DFT results

* Ga3N2As (space group P3m1), +0.5% biaxial strain in the (0001) plane: r2SCAN meta-GGA calculated band gap Eg 0.00 eV
* InAl2BP4 (space group #156): HSE06@PBE calculated band gap Eg 0.89 eV